Computed values

| Compound | System | Theory | Remark | Result |
|---|---|---|---|---|
| pristine W(110) | reaction [C4H11O3P]* + Mo(PhEt)2 → [C4H11O3P]Mo(PhEt)* + PhEt (Mo(PhEt)2 = bis(ethylbenzene)molybdenum) at a full inhibitor layer of butylphosphonic acid (bound by BuPO3H2 → PC4H10O3* + ½ H2; 5.4 per nm²), 1.48 nm² cell, gas at 10 Pa | transition-state theory on r²SCAN+rVV10 | not checked against measurements; from a constrained structure, not a true saddle; the final products' energy is unknown; with estimated vibrations | log10 of the net turnover frequency in s⁻¹ at 150 °C, neglecting competing reactions -75.1; log10 of the net turnover frequency in s⁻¹ at 250 °C, neglecting competing reactions -61.4; log10 of the net turnover frequency in s⁻¹ at 350 °C, neglecting competing reactions -52.0 |
| stepped Si(001)-(2×1) with nonrebonded SB steps, H-terminated except at the reaction site | reaction CH3* + H* → CH4(g) (recombinative desorption) at two neighbouring atoms of a step's edge (Ge-CH3 and Ge-H), 4.73 nm² cell | HSE06-D3(BJ)//r²SCAN+rVV10 with a CCSD(T) cluster correction | r2SCAN+rVV10 missed its lab check on barriers; a spin crossing wasn't calculated; a state with two lone dangling bonds may have a lower, spin-polarized form | E_a 2.82 eV |